* rhombohedral Pt2AuSn4(0001) (R-3m), film 9.2 angstroms in thickness: r²SCAN average DOS within approximately ±0.2 eV of the Fermi level 0.593 states/eV per atom
* tetragonal UFe2Si2 (I4/mmm): PBEsol average DOS within approximately ±0.2 eV of the Fermi level 0.801 states/eV per atom, spin polarisation of the electronic states near the Fermi level -9.49 %, largest on-site spin moment 0.413 Bohr magnetons